DFT results

PBEsol run on F at the Σ11 (113)[1-10] symmetric tilt grain boundary in fcc Cu, 1.18 solute atoms per nm² (remark: the same calculation in r2SCAN missed its lab check) finished: most negative segregation energy among the sites, from the most stable site in bulk Cu (negative = attractive) = -0.43 eV